According to r2SCAN+rVV10, K6Po2Te (Immm) has a net magnetic moment μ of 0.00 μB per atom.

At the r2SCAN level, cubic ruthenium lead hydride RuPb2H6 (Fm-3m, No. 225) shows a net magnetic moment μ of 0.00 μB per atom.

According to HSE06, hexagonal manganous sulfide (MnS) (P63mc, No. 186) has a net magnetic moment μ of 0.00 μB per atom.

According to r2SCAN, MoOsB (Pnma) has a net magnetic moment μ of 0.00 μB per atom.

At the PBE level, DyNi4B4 (P42/nmc) (remark: 4f moments left out) shows a net magnetic moment μ of 0.00 μB per atom.

According to r2SCAN+U+rVV10, tetragonal vanadium(IV) fluoride (VF4) (I4/mmm, No. 139) has a net magnetic moment μ of 0.00 μB per atom.

At the r2SCAN level, tetragonal BaCo2Ga2 intermetallic (I4/mmm, No. 139) shows a net magnetic moment μ of 0.00 μB per atom.

According to r2SCAN+rVV10, TlBi2O4I (P4/mmm) has a net magnetic moment μ of 0.00 μB per atom.

At the PBEsol level, tetragonal sodium copper sulfide NaCu3S2 (P-42m, No. 111) shows a net magnetic moment μ of 0.00 μB per atom.

At the r2SCAN level, Cs2Ni3Sn7 (P6/mmm) shows a net magnetic moment μ of 0.00 μB per atom.

At the r2SCAN+U level, triclinic cesium vanadium oxide Cs3V7O16 (P-1, No. 2) (remark: the magnetic order is undecided) shows a net magnetic moment μ of 0.23 μB per atom.

At the r2SCAN0 level, rhombohedral lutetium yttrium chloride LuYCl6 (R-3, No. 148) shows a net magnetic moment μ of 0.00 μB per atom.

At the PBE level, hexagonal Na4ICl3 (P63/mmc, No. 194) shows a net magnetic moment μ of 0.00 μB per atom.

At the r2SCAN level, triclinic selenium oxydibromide (SeOBr2) (P-1, No. 2) shows a net magnetic moment μ of 0.00 μB per atom.

At the r2SCAN level, monoclinic Si3BN5 (C2/m, No. 12) shows a net magnetic moment μ of 0.00 μB per atom.

According to r2SCAN+rVV10, Li2TlMgBr6 (P-1) has a net magnetic moment μ of 0.00 μB per atom.

According to r2SCAN+rVV10, monoclinic mercuric molybdate (HgMoO4) (C2/c, No. 15) has a net magnetic moment μ of 0.00 μB per atom.

At the r2SCAN level, orthorhombic silver erbium selenide AgErSe2 (P212121, No. 19) (remark: 4f moments left out) shows a net magnetic moment μ of 0.00 μB per atom.

At the r2SCAN+rVV10 level, Be2Al2Se5 (P21) shows a net magnetic moment μ of 0.00 μB per atom.

According to r2SCAN, trigonal Ti4Ni9Pd3 intermetallic (P-3m1, No. 164) has a net magnetic moment μ of 0.00 μB per atom.

At the r2SCAN+U level, Ca2FeNbO6 (R3) shows a net magnetic moment μ of 0.00 μB per atom.

According to r2SCAN, hexagonal zirconium titanium tantalum boride ZrTiTaB6 (P63/mmc, No. 194) has a net magnetic moment μ of 0.00 μB per atom.

At the r2SCAN level, orthorhombic lanthanum cobalt tin antimonide La3Co2Sn4Sb3 (Cmmm, No. 65) shows a net magnetic moment μ of 0.00 μB per atom.

According to r2SCAN, monoclinic manganese(III) bromide (MnBr3) (C2/m, No. 12) has a net magnetic moment μ of 0.00 μB per atom.

According to PBE, cubic barium bismuth iodide Ba3BiI3 (Pm-3m, No. 221) has a net magnetic moment μ of 0.00 μB per atom.

At the r2SCAN level, LaIn3 (Pm-3m) shows a net magnetic moment μ of 0.00 μB per atom.

According to r2SCAN+rVV10, chalcopyrite AgInS2 (I-42d) has a net magnetic moment μ of 0.00 μB per atom.

According to PBE, monoclinic calcium cobalt tantalum oxide Ca2CoTaO6 (P21/c, No. 14) has a net magnetic moment μ of 0.00 μB per atom.

At the HSE06 level, CsSrI3 (R-3) shows a net magnetic moment μ of 0.00 μB per atom.

According to r2SCAN, monoclinic MoRhGeAs (P21/m, No. 11) has a net magnetic moment μ of 0.00 μB per atom.

At the r2SCAN level, tetragonal potassium indium bromide KInBr2 (P4/mmm, No. 123) shows a net magnetic moment μ of 0.00 μB per atom.

At the PBE level, LiRh2Si2 (I4/mmm) shows a net magnetic moment μ of 0.00 μB per atom.